Simulation summary

formula	space group	method	result
Ba<sub>3</sub>HfF<sub>10</sub>	Cmcm, No. 63	r2SCAN	m*<sub>h</sub>,∥c 9.1 m_0; m<sub>h</sub>* (∥ a) 23 m_0; b-axis hole mass m<sub>h</sub>,b 34 m_0
Eu4Ir	I41/amd	r2SCAN	(ρλ)_max (worst transport axis) 40.6 ×10⁻¹⁶ Ω m²; transport spin polarization P<sub>t</sub> -19 %
LaSi<sub>2</sub> (lanthanum disilicide)	C2/m, No. 12	r2SCAN	nearest-neighbour Si–Si distance 2.40 Å; closest La–Si contact distance 3.12 Å
YPd<sub>2</sub>Ge<sub>2</sub>	P4/nmm, No. 129	r2SCAN	closest Pd–Ge contact distance 2.42 Å; closest Y–Ge contact distance 3.21 Å
SrSbS2I	P21/m	HSE06	calculated smallest direct gap 2.80 eV; bandgap calculated with spin–orbit coupling (SOC) 2.37 eV; calculated SOC-corrected minimum direct gap 2.73 eV
LiBaMnO<sub>3</sub>	Cmcm, No. 63	r2SCAN+U	energy separation to the next valence band of the same spin 0.42 eV
ZrSb<sub>2</sub> (zirconium diantimonide)	I4/mcm, No. 140	r2SCAN	nearest-neighbour Sb–Sb distance 2.84 Å; closest Zr–Sb contact distance 3.05 Å
Cu<sub>2</sub>TiV<sub>3</sub>(PO<sub>4</sub>)<sub>6</sub>	P1, No. 1	HSE06	calculated VBM–CBM gap 0.53 eV